Simulation summary

Compound & Symmetry & Method & Remark & top zone-centre optical mode [1/cm] \\
\hline
GaAlN2 & Cm & DFT (r2SCAN) & without LO-TO splitting & 725 \\